First-principles data

Within HSE06+D3(BJ), B(Sn) in romarchite (stannous oxide) (substituted fraction x = 1/16) is found to have a density of electronic states g(E) within roughly 0.4 eV on either side of the Fermi level of 0.083 states/eV per atom.

Pd₂Pt₆Ca₂P (space group Cm, No. 8) was studied in DFT-PBEsol, where its density of electronic states g(E) within roughly 0.4 eV on either side of the Fermi level equals 0.502 states/eV per atom.

Al₄Ir₈WMo₂Nb (space group I4/mmm, No. 139) was studied in DFT-r2SCAN, where its density of electronic states g(E) within roughly 0.4 eV on either side of the Fermi level equals 0.321 states/eV per atom and its formation energy referenced to the P4/mmm phases of MoWIr₄Al₂ and NbMoIr₄Al₂ equals -7.777 meV per atom.

Within r2SCAN+D3(BJ), P(N) in Sr₂N₂I (space group C2/c, No. 15) (substituted fraction x = 1/12) is found to have a density of electronic states g(E) within roughly 0.4 eV on either side of the Fermi level of 0.397 states/eV per atom.

Zn₂Pd₈As (space group Immm, No. 71) was studied in DFT-r2SCAN, where its density of electronic states g(E) within roughly 0.4 eV on either side of the Fermi level equals 0.417 states/eV per atom.

Ag(Ta) in IrTaSi (space group Pnma, No. 62) (substituted fraction x = 1/8) was studied in r2SCAN+rVV10, where its density of electronic states g(E) within roughly 0.4 eV on either side of the Fermi level equals 0.367 states/eV per atom.

Within DFT-r2SCAN, Xeᵢ× in Ga₄AuSr₂Ge₃ (space group P-4m2, No. 115) (40 atoms/cell) is found to have a density of electronic states g(E) within roughly 0.4 eV on either side of the Fermi level of 0.274 states/eV per atom.

Within DFT-HSE06, Zn(Al)× (site 2 of 3) in Al₃Zn₃Ta₂ (space group Pmmm, No. 47) (32 atoms/cell) is found to have a density of electronic states g(E) within roughly 0.4 eV on either side of the Fermi level of 0.220 states/eV per atom.

Ni(La)× in Ni₄La₂MgGe₃ (space group P-4m2, No. 115) (30 atoms/cell) was studied in DFT-r2SCAN, where its density of electronic states g(E) within roughly 0.4 eV on either side of the Fermi level equals 0.666 states/eV per atom.

V(W)× (site 1 of 3) in MoW₃O₈ (space group Cm, No. 8) (36 atoms/cell) was studied in HSEsol, where its density of electronic states g(E) within roughly 0.4 eV on either side of the Fermi level equals 0.095 states/eV per atom.

Li(Mg) in CoRh₅Mg₂B₂ (space group P4/mbm, No. 127) (substituted fraction x = 1/8) was studied in DFT-r2SCAN, where its density of electronic states g(E) within roughly 0.4 eV on either side of the Fermi level equals 0.410 states/eV per atom, its spin polarization P close to the Fermi level equals -22.62 %, its total magnetic moment per cell equals 12.8 μB and its max. atomic spin moment m_s equals 2.337 μB.

Within r2SCAN+rVV10, Al(Ni) in β1-trinickel silicide (substituted fraction x = 1/24) is found to have a density of electronic states g(E) within roughly 0.4 eV on either side of the Fermi level of 0.477 states/eV per atom.

V(Nb)× (site 3 of 4) in Nb₁₅Ti (space group Pm-3m, No. 221) (32 atoms/cell) was studied in DFT-PBEsol, where its density of electronic states g(E) within roughly 0.4 eV on either side of the Fermi level equals 1.245 states/eV per atom.

Within r2SCAN+D3(BJ)+SOC, V(Au)× in SnZn₂AuSr (space group I4mm, No. 107) (25 atoms/cell) is found to have a density of electronic states g(E) within roughly 0.4 eV on either side of the Fermi level of 0.351 states/eV per atom.

In(Ga) in GaZr₂C (space group R3m, No. 160) (substituted fraction x = 1/7) was studied in vdW-DF2, where its density of electronic states g(E) within roughly 0.4 eV on either side of the Fermi level equals 0.452 states/eV per atom.

AlAu₃Pd₄ (space group I4/mmm, No. 139) was studied in OFR2, where its density of electronic states g(E) within roughly 0.4 eV on either side of the Fermi level equals 0.343 states/eV per atom.